crystal; space group; system; method; remark; result
GeSiO4; Fmmm; -; PBE; doubtful; hole effective mass (harmonic mean over directions) 1.733 m_e
double perovskite NbYBa₂O₆; -; +1.5% biaxial strain in the (001) plane; PBE; doubtful; hole effective mass (harmonic mean over directions) 1.438 m_e
monoclinic AlB₃N₄; No. 6; +2% uniaxial strain along [100], other dimensions held; rev-vdW-DF2; -; "hole effective mass (harmonic mean over directions) 0.934 m_e; strain-induced change in total energy 5.315 meV/atom; uniaxial stress (tension positive) 11.43 GPa"
InGaAl2N4; P-42m; +3% biaxial strain in the (100) plane; LDA; -; "hole effective mass (harmonic mean over directions) 0.474 m_e; strain-induced change in total energy 14.15 meV/atom; avg. in-plane stress (+ = tension) 6.404 GPa"
triclinic GaAl₅As₄Sb₂; No. 1; -; PBE; -; hole effective mass (harmonic mean over directions) 0.174 m_e
rhombohedral CdMg₄S₅; No. 160; -; PBE+D3(BJ); -; hole effective mass (harmonic mean over directions) 0.635 m_e
α-AlCaF₅; No. 15; +3% shear strain between [001] and [010]; PBE; doubtful; hole effective mass (harmonic mean over directions) 5.091 m_e
defect chalcopyrite Ga₂ZnSe₄; -; -; PBE; -; hole effective mass (harmonic mean over directions) 0.275 m_e